Computed values

formula  symmetry  theory  remark  result
monoclinic PbB₂SO₂F₂  Cm  r²SCAN+rVV10  doubtful  average nearest-neighbor distance around S (CN = 2) 2.004 Å
monoclinic Al₂Cs₂Se₃S  Pm  r²SCAN  -  average nearest-neighbor distance around S (CN = 2) 2.256 Å; average nearest-neighbor distance around Se (CN = 2) 2.394 Å
triclinic ordered GaSe₁.₇₅S₀.₂₅  P1  r²SCAN  -  average nearest-neighbor distance around S (CN = 2) 2.224 Å
Si2Te3S  Cm  r²SCAN+D3(BJ)  -  average nearest-neighbor distance around S (CN = 2) 2.155 Å; average nearest-neighbor distance around Te (CN = 2) 2.514 Å
monoclinic Be₂Li₃NaS₄  Cm  HSE  -  average nearest-neighbor distance around S (CN = 2) 2.119 Å
triclinic Ag₄S₃O₃  P1  r²SCAN  -  average nearest-neighbor distance around S (CN = 2) 2.360 Å
monoclinic Ge₂Te₂SSe  Cm  rVV10  -  average nearest-neighbor distance around S (CN = 2) 2.304 Å; average nearest-neighbor distance around Te (CN = 2) 2.643 Å
orthorhombic CaCs₂TeS  Ima2  HSE  -  average nearest-neighbor distance around S (CN = 2) 2.708 Å
Sr2Ga2Al2Te5S3  P1  r²SCAN  -  average nearest-neighbor distance around S (CN = 2) 2.302 Å
monoclinic Mg₄Ra₂Se₃S₃  C2  HSE  -  average nearest-neighbor distance around S (CN = 2) 2.510 Å; average nearest-neighbor distance around Se (CN = 2) 2.602 Å
triclinic CdBeGeS₃O  P1  r²SCAN  -  average nearest-neighbor distance around S (CN = 2) 2.179 Å
orthorhombic Au₂KRbSeS  Amm2  r²SCAN  doubtful: two programs disagree under PBEsol  average nearest-neighbor distance around S (CN = 2) 2.319 Å